| compound | space group | case | method | remark | relative change in theoretical tensile strength σ_th vs. the pure host [%] |
|---|---|---|---|---|---|
| titanium nitride | Fm-3m, No. 225 | ordered alloy formed by replacing 1 out of every 8 Ti atoms with Mo, neutral Ti7MoN8 cell of symmetry Fm-3m, in tension along [100], other stresses relaxed | DFT (r2SCAN) | not checked against measurements; earlier instabilities weren't tested; the pure host has one before its peak; too small to tell from the k-mesh's error | 0.0 |